1. Li3N2 [Immm]: r²SCAN smallest eigenvalue of the plasma frequency tensor 2.81 eV, second-highest principal plasma energy divided by the highest 0.70, fraction of incident solar radiation absorbed by a flat surface 45 %, visible light transmittance of a film 10 nm thick 90 %, plasmonic figure of merit −ε′/ε″ at 532 nm 0.37, R at 532 nm 33 %
2. cubic K7PuB48 [Pm-3m], wavelength: 555, thickness: 200: r²SCAN smallest eigenvalue of the plasma frequency tensor 2.45 eV, second-highest principal plasma energy divided by the highest 1, spectral width of the transparent region above the lowest plasmon frequency 0.00 eV, R at 555 nm 8 %, plasmonic figure of merit −ε′/ε″ at 555 nm 0.00, color coordinate L* 37
3. rhombohedral Li3Y13O10N6 [R3m]: r²SCAN smallest eigenvalue of the plasma frequency tensor 0.00 eV, second-highest principal plasma energy divided by the highest 1, fraction of incident solar radiation absorbed by a flat surface 47 %, visible light transmittance of a film 10 nm thick 96 %, plasmonic figure of merit −ε′/ε″ at 633 nm 2.12, R at 633 nm 42 %
4. rhombohedral CuZnSe2 [R3m]: r²SCAN smallest eigenvalue of the plasma frequency tensor 1.54 eV, second-highest principal plasma energy divided by the highest 1, fraction of incident solar radiation absorbed by a flat surface 58 %, visible light transmittance of a film 10 nm thick 91 %, plasmonic figure of merit −ε′/ε″ at 633 nm 0.42, R at 633 nm 27 %